Simulation summary

Calculations on a Ga atom (bonded to 4 O at 1.81 to 1.88 Å) in amorphous mixed oxide of indium, gallium and zinc in the atomic proportions 2:1:3 (defect-free, quenched sample 4) with HSE06 on r2SCAN geometries (remark: such values missed their lab check; a learned potential made the glass) yield a C_Q(⁷¹Ga) of 17.4 MHz. With r²SCAN, we obtain for the Ca-H pair (Ca(Ga)–H(i)) in β-Ga2O3 (charge 0, on the Ga site with 6 O at 1.94 to 2.07 Å) (remark: such values missed their lab check, which had only other elements) an initial-state Ga 2p core-level binding-energy shift relative to the perfect crystal (single atom 2.4 Å from the defect center, lower value of the 2 inequivalent sites at that distance) of 0.23 eV, an initial-state Ga 2p core-level shift (CLS, binding-energy scale) from pristine bulk for one atom in the shell 2.4 Å from the defect center, higher in value of the shell's 2 site classes of 0.49 eV, an initial-state Ga 2p core-level shift ΔEB with respect to the perfect crystal for the atom at 3.3 Å from the defect centre of 0.19 eV and an initial-state Ga 2p core-level shift ΔEB with respect to the perfect crystal for the atom at 3.6 Å from the defect centre of 0.20 eV. With PBEsol on HSE06 geometries, we obtain for P on Si's site next to P on Si's site in Si2N2O (space group Cmc21) (charge -1, spin 1/2, about C1 symmetry, nucleus: P with 1 O at 1.62 Å and 1 N at 1.73 Å, part of the defect and with the most spin) (remark: this charge is never the stable one) a N↑ − N↓ in the atom's Voronoi cell of 0.644 electrons. Calculations on gaseous RuI3 (name: ruthenium triiodide) with G0W0@ωB97X-D3(BJ)//ωB97X-D3(BJ) (remark: not checked against measurements) yield an ionisation energy of occupied level 1, counted from the highest, degenerate levels grouped of 9.0 eV, an ionisation energy of occupied level 2, counted from the highest, degenerate levels grouped of 9.0 eV, an ionisation energy of occupied level 3, counted from the highest, degenerate levels grouped of 9.2 eV, an ionisation energy of occupied level 4, counted from the highest, degenerate levels grouped of 9.3 eV, an ionisation energy of occupied level 5, counted from the highest, degenerate levels grouped of 9.6 eV and an ionisation energy of occupied level 6, counted from the highest, degenerate levels grouped of 9.6 eV. Calculations on a 4-atom Al cluster on bare C54-TiSi2(001) (lowest form found, unreacted with the surface) with PBEsol (remark: the same calculation in r2SCAN+rVV10 missed its lab check; rests on an intact structure that is metastable against reacting with the surface; the thin slab distorts; the surface is metastable, as it has a lower form) yield an energy released per atom when isolated adatoms aggregate into the cluster (positive if exothermic) of 0.44 eV and an adatom detachment energy (one atom, final state an isolated adatom) of 0.50 eV. Calculations on an O atom (bonded to 4 In at 2.16 to 2.36 Å) in amorphous In-Zn oxide (In:Zn = 2:1) (defect-free, quenched sample 6) with HSE06 on r2SCAN geometries (remark: such values missed their lab check; a learned potential made the glass) yield a ¹⁷O quadrupolar coupling constant C_Q of -2.19 MHz. With ωB97X-D3(BJ), we obtain for the transition state for gas-phase ligand exchange between MoI4 and BCl3 to give MoClI3 and BCl2I (triplet path, step 2 of 2) a molybdenum–iodine distance for the bond that the reaction cleaves of 2.85 Å, a bond order (Mayer) of the Mo–I bond broken on going from reactants to products of 0.56, a boron–chlorine distance for the bond that the reaction cleaves of 2.48 Å, a bond order (Mayer) of the B–Cl bond broken on going from reactants to products of 0.29, a d(Mo–Cl) for the bond formed by the reaction of 2.30 Å and a molybdenum-chlorine bond order from Mayer analysis for the bond that the reaction forms of 0.91. With r2SCAN ΔSCF on r2SCAN+rVV10 geometries, we obtain for a C atom (in CH3Ga; bonded to 3 H and Ga) of reacted GaMe3 (split into CH3Ga (on Ta) and 2 × CH3 (on Ta)) on bare Ta(110) (coverage 0.81 per nm²) (remark: its lab check passed, but had no case like this; other products may be lower; a charge-transfer final state, so the main line may lie higher) a binding energy of the C 1s photoemission line (zero at the Fermi level, calibrated using one measured line) of 283.67 eV. Calculations on interstitial Pt in wurtzite GaN (space group P63mc) (charge +1, spin 1/2, about C1 symmetry, nucleus: Ga with 4 N at 1.90 to 1.95 Å, 3.63 Å from the atom with the most spin) with PBEsol on HSE06 geometries yield a CQ(⁶⁹Ga) of -7.77 MHz and a N↑ − N↓ in the atom's Voronoi cell of 0.005 electrons. With r2SCAN ΔSCF on r2SCAN+rVV10 geometries, we obtain for a Ti atom (bonded to 4 F, and to Ru of the surface) of intact adsorbed TiF4 on clean Ru(0001) (coverage 0.99 per nm²) (remark: its lab check passed, but had no case like this; its calibration, in a metal, may not carry over; less sure for a transition metal in a compound) a binding energy of the Ti 2p3/2 photoemission line (zero at the Fermi level, calibrated using one measured line) of 455.82 eV. With r2SCAN+rVV10, we obtain for the reaction Si2Cl6(g) → Si2Cl5* + Cl* (dissociative adsorption) at the two atoms of one dimer (bare Ge and bare Ge) on hydrogen-passivated (2×1) reconstruction of the germanium (001) surface, outside the reaction site (2.56 nm² cell) a ΔE_ZPE of the intrinsic activation barrier (adsorbed state → TS) of -0.01 eV, a zero-point vibrational energy (ZPVE) correction to the TS energy, relative to the separated reactants of 0.00 eV, a zero-point vibrational contribution to ΔE_ads in the pre-reaction state of 0.01 eV and a zero-point energy correction to the reaction energy from the separated reactants to the product of 0.02 eV. With PBEsol on HSE06 geometries, we obtain for Si on C's site next to interstitial F in 4H-SiC (space group P63mc) (4H polytype, charge 0, spin 1/2, on the hexagonal site of C, about Cs symmetry, nucleus: Si with 1 F at 1.90 Å and 4 Si at 2.18 to 2.24 Å, part of the defect and with the most spin) (remark: this charge is never the stable one; the isotropic part lacks core polarization) a Fermi-contact hyperfine coupling a for silicon-29 of -49.3 MHz and a ²⁹Si dipolar hyperfine coupling T (A∥ = a_iso + 2T) of -29.4 MHz. Calculations on the ligand transfer F* + SiHCl(CH3)2 → Cl* + SiHF(CH3)2, which hands Cl to the added Zn atom (originally bonded to 5 F) on ZnF2(110) with one added ZnF2 unit (1.65 nm² cell) with RPBE//r2SCAN+rVV10 (remark: r2SCAN+rVV10 missed its lab check on barriers) yield an Ea from the adsorbed state of 0.89 eV, an energy of the TS referenced to the separated reactants of 0.42 eV and a reverse activation barrier relative to the adsorbed products of 1.16 eV. With PBEsol on HSE06 geometries, we obtain for Ta on Al's site in wurtzite AlN (space group P63mc) (charge -1, spin 3/2, about Cs symmetry, nucleus: Al with 4 N at 1.85 to 1.92 Å, 2.93 Å from the atom with the most spin, mean of 2 alike) (remark: sensitive to the k-mesh; the sign means little, as η is near 1) an aluminum-27 nuclear quadrupole coupling eQV_zz/h of 1.81 MHz. With r²SCAN, we obtain for an In atom (bonded to 5 O at 2.00 to 2.35 Å) in amorphous mixed oxide of indium, gallium and zinc in the atomic proportions 2:3:1 (defect-free, quenched sample 4) (remark: such values missed their lab check, which had only other elements; a learned potential made the glass) a ¹¹⁵In NMR quadrupolar coupling parameter C_Q of -294 MHz and an EFG tensor asymmetry of 0.64. Calculations on the reaction Zn-O + H2 → Zn-H + H-O of one molecule with one Zn-O bond in ZnSnO3 (amorphous) (at one 1.99 Å bond picked as typical, with the attacked Zn bonded to 4 O, and the leaving O to 4 Zn at angles of 90°, 109° and 113° to the bond, at the transition state) with r2SCAN+rVV10 (remark: a learned potential made the glass; other bonds change too; reducing the cations instead may be far more favourable; a higher saddle may lie on the way) yield a partial charge of the attacked zinc from Bader analysis of 1.27 e, a Bader charge on the leaving O atom of -1.20 e, a partial charge (Bader) on the attacking H of the molecule of -0.26 e and a Bader charge on the transferred H atom of 0.30 e.